First-principles data

Task: estimate the rev-vdW-DF2 result for Tl4SeS3 in Fmm2.
Answer: alloy formation enthalpy from the I4/mcm parent compounds TlSe and TlS 3.750 meV per atom